amorphous SiO2 surface bearing 4.1 OH groups per nm², Mo(CO)6 adsorbed on a full inhibitor layer of butanoic acid (bound by nPrCOOH + OH* → C4H7O2* + H2O; 3.4 per nm²), less one molecule per cell,, 1.45 nm² cell
functional: ωB97M-V//r2SCAN+rVV10
remark: not checked against measurements; one patch of a glass that a learned potential made; the slab has a lower form
E_ads of the molecule (negative = bound): -0.73 eV

bare (0001) face of ruthenium, tetrakis(dimethylamido)molybdenum adsorbed, 1.01 nm² cell
functional: RPBE//r2SCAN+rVV10
remark: not checked against measurements; crowded by its periodic images
E_ads of the molecule (negative = bound): 0.03 eV

bare (110) face of tungsten, ZrCl4 adsorbed on a full inhibitor layer of aniline (bound by aniline → C6H6N* + ½ H2; 2.0 per nm²), less one molecule per cell,, 1.48 nm² cell
functional: optB88-vdW//r2SCAN+rVV10
remark: not checked against measurements
E_ads of the molecule (negative = bound): -3.45 eV

amorphous Al2O3 surface bearing 7.2 OH groups per nm², MoCl5 adsorbed on a full inhibitor layer of pyrrole (bound by pyrrole + OH* → C4H4N* + H2O; 2.7 per nm²), less one molecule per cell,, 1.11 nm² cell
functional: HSE06-D3(BJ)//r2SCAN+rVV10
remark: not checked against measurements; its electronic state is in doubt; one patch of a glass that a learned potential made; the slab has a lower form
E_ads of the molecule (negative = bound): -1.79 eV

bare (110) face of molybdenum, Mo(C6H6)2 adsorbed on a full inhibitor layer of acetic acid (bound by AcOH → C2H3O* + O* + ½ H2; 3.9 per nm²), less one molecule per cell,, 1.54 nm² cell
functional: r2SCAN+rVV10
remark: not checked against measurements; a structure isn't fully relaxed
E_ads of the molecule (negative = bound): -1.13 eV

amorphous Si3N4 with 4.3 NH2 and 4.3 NH per nm², tricarbonyl(trimethylenemethane)ruthenium adsorbed on a full inhibitor layer of methanesulfonic acid (bound by MeSO3H + NH2* → CH3SO3* + NH3; 3.4 per nm²), less one molecule per cell,, 1.16 nm² cell
functional: ωB97M-V//r2SCAN+rVV10
remark: not checked against measurements; one patch of a glass that a learned potential made; the slab has a lower form
E_ads of the molecule (negative = bound): -0.71 eV

TiN(111) capped by 1 ML O in the next-layer N positions, with one in three O bearing H, HfCl4 adsorbed, 0.93 nm² cell
functional: r2SCAN+rVV10
remark: not checked against measurements; includes a surface proton's move
E_ads of the molecule (negative = bound): -1.36 eV

bare (111) face of copper, MoCl5 adsorbed on a full inhibitor layer of acetylacetone (enol) (bound by Hacac → C5H7O2* + ½ H2; 2.7 per nm²), 1.48 nm² cell
functional: optB88-vdW//r2SCAN+rVV10
remark: not checked against measurements; the inhibitors move aside, over an unknown barrier
E_ads of the molecule (negative = bound): -3.10 eV

amorphous TiO2 surface bearing 4.1 OH groups per nm², bis(ethylcyclopentadienyl)ruthenium adsorbed on a full inhibitor layer of butanethiol (bound by BuSH + OH* → C4H9S* + H2O; 2.7 per nm²), 1.46 nm² cell
functional: optB88-vdW//r2SCAN+rVV10
remark: not checked against measurements; one patch of a glass that a learned potential made
E_ads of the molecule (negative = bound): -1.15 eV